Calculated properties

aqueous conversion of [Fe(C4H2O4)(H2O)4]⁺ (octahedral, sextet, ligand bound by 2 carboxyl O) to [Fe(C4H3O4)(OH)(H2O)3]⁺ (octahedral, sextet, ligand bound by 2 carboxyl O, protonated at carboxyl O), balanced by liquid water; ligand, in any protonation state: maleate by LC-ωPBE-D3(BJ)/SMD//B3LYP-D4 with no outer waters (remark: not checked against measurements) -> standard Gibbs energy change at 25 °C 5.7 kJ/mol